When WC-type MoC is calculated with r2SCAN, the heat of formation is -0.16 eV atom⁻¹. In the lab, it shows a formation enthalpy of -8.4 kJ/mol (simple hexagonal, 298 K).

We ran r2SCAN on ScMnGe (space group P-62m, No. 189) and found that its density is 5.53 g/cm³, its ΔE vs. competing phases is -48 meV atom⁻¹, its atomisation energy per atom is 4.39 eV atom⁻¹ and its DOS at EF is 0.61 per eV per atom.

When BaThPd2P2 (0001) (space group P6_3/mmc, No. 194) is calculated with RPBE, the H adsorption energy (RPBE) is -0.42 eV.

When MnPt11Ge24 (space group P2/m, No. 10) is calculated with r2SCAN (remark: the magnetic order is undecided), the max. atomic moment is 3.13 μ_B, the spontaneous magnetization is 0.00 T, the absolute value of the spin polarization at EF is 0.00 % and the E(lowest non-FM order) − E(FM) is -4 meV per magnetic atom.

We ran r2SCAN+rVV10 on In3AsSe3 (31-1) (space group Cm, No. 8) and found that its E_surf is 0.55 J/m².

When a lithium atom occupying a zinc lattice site in ZnO is calculated with the study of a defect (r2SCAN, against HSE06's band edges, with one trapped carrier's self-interaction removed), the ΔEf of the defect at midgap under optimal growth conditions for its formation is 0.76 eV.

We ran r2SCAN+U on Ba7FeTi20O36 (space group Cm, No. 8) and found that its net spin moment is 0.00 Bohr magnetons per atom.

We ran G0W0@r2SCAN (with r2SCAN's spin-orbit coupling added) on Na4Ge2Te5 (space group P-1, No. 2) and found that its calculated difference between the direct and fundamental band gaps (G0W0+SOC) is 0.06 eV.

When PrCoSbH (space group P4/nmm, No. 129) is calculated with r2SCAN, the mean atomic volume is 17.5 Å^3/atom.

When MgZrO3 (space group R-3, No. 148) is calculated with HSE06, the calculated lowest direct bandgap is 6.34 eV, the calculated fundamental gap including spin–orbit effects is 6.31 eV, the density is 4.70 g/cm³ and the ΔE vs. competing phases is 65 meV atom⁻¹.

When Cs12FeIr3F28 (space group Immm, No. 71) is calculated with HSE06, the calculated band gap is 0.00 eV.

We ran r2SCAN, harmonic on Ca23PbGe4O32 (space group Cmmm) and found that its minimum optical phonon frequency at q = 0 (r2SCAN, imaginary given as negative) is 55 cm⁻¹, its largest vibrational wavenumber at the Brillouin-zone centre (r2SCAN, LO shift omitted) is 545 cm⁻¹, its lowest r2SCAN phonon frequency at zone-boundary points q = G/2 (negative if imaginary) is 50 cm⁻¹, its largest imaginary phonon frequency (r2SCAN, given as negative, 0 if none) is 0 cm⁻¹, its maximum phonon frequency (r2SCAN) is 592 cm⁻¹ and its r2SCAN phonon frequency averaged over all modes is 313 cm⁻¹.

We ran r2SCAN on Pd4CuGaP (space group P4/mmm, No. 123) and found that its B0 is 174 GPa.

We ran r2SCAN on Sr2Y2O5 (space group C2/m) and found that its heat of formation is -3.43 eV atom⁻¹.

When Hf2Zr2N3 (space group R-3m) is calculated with r2SCAN, the net spin moment is 0.00 Bohr magnetons per atom.

When Rb8Ta6O19 (10-11) (space group R-3, No. 148) is calculated with r2SCAN, the E_surf is 0.22 J/m².